DFT results

formula, space group, functional, result
tetragonal La2YPd2, P4/mbm, r2SCAN, shortest Pd–Pd bond length 2.95 Å; La–Pd nearest-neighbor distance 3.07 Å; Y–Pd nearest-neighbor distance 3.15 Å
monoclinic Ca2PdAs2, C2/m, r2SCAN, Re ε_r at 633 nm wavelength 11; imaginary part of the dielectric constant at a wavelength of 633 nm 12
rhombohedral Ni2PdCu3, R-3m, r2SCAN, saturation magnetic polarisation J_s 0.19 T; spin polarization of the density of states at the Fermi level -55 %
Cu3Zn(P2O7)2, P21/c, r2SCAN, density of states effective mass for electrons 19 m_e; N_c at 300 K 2.1e+21 cm^-3; energy distance to the next-lowest conduction band with the same spin orientation 0.00 eV; DOS effective mass m*_DOS (holes) 24 m_e; N_v at 300 K 3e+21 cm^-3; energy separation to the next valence band of the same spin 0.00 eV
trigonal BaNiIO6, P312, r2SCAN, I–O nearest-neighbor distance 1.89 Å; Ni–O nearest-neighbor distance 1.96 Å; Ba–O nearest-neighbor distance 2.68 Å
orthorhombic Zr2NbPt, Ama2, r2SCAN, product of resistivity and electron mean free path along the least favourable axis 14.4 ×10⁻¹⁶ Ω m²
orthorhombic Y2NiIrGa4, Amm2, r2SCAN, yttrium 4d density of states at the Fermi energy per eV per yttrium atom 0.63; nickel 3d density of states at the Fermi energy per eV per nickel atom 0.42; iridium 5d density of states at the Fermi energy per eV per iridium atom 0.40; gallium 4s density of states at the Fermi energy per eV per gallium atom 0.031; gallium 4p density of states at the Fermi energy per eV per gallium atom 0.33
orthorhombic CaCo6Ge6, Immm, r2SCAN, number of electrons in occupied 3d states per Co atom 7.9; normalized first moment of the occupied Co 3d projected density of states about E_F -2.29 eV; number of electrons in occupied 4s states per Ge atom 1.5; normalized first moment of the occupied Ge 4s projected density of states about E_F -9.31 eV; number of electrons in occupied 4p states per Ge atom 3.0; normalized first moment of the occupied Ge 4p projected density of states about E_F -4.13 eV
SnV3O9, Cc, r2SCAN+U, elastic stiffness constant C44 16.0 GPa; elastic stiffness constant C55 36.7 GPa; elastic stiffness constant C66 35.5 GPa; elastic stiffness constant C15 -8.0 GPa; elastic stiffness constant C25 5.6 GPa; elastic stiffness constant C35 9.5 GPa
tetragonal La3Rh2(CN)2N, I4/mmm, r2SCAN, Bader volume averaged over La sites 19.5 Å³; Bader volume averaged over Rh sites 14.7 Å³; Bader volume averaged over C sites 7.4 Å³; Bader volume averaged over N sites 14.3 Å³
hexagonal Ag2BiV3S6, P-62m, r2SCAN, V–S nearest-neighbor distance 2.34 Å; Ag–S nearest-neighbor distance 2.67 Å; Bi–S nearest-neighbor distance 2.75 Å
tetragonal Y4GaS3, I4/mmm, r2SCAN, formation energy -1.93 eV per atom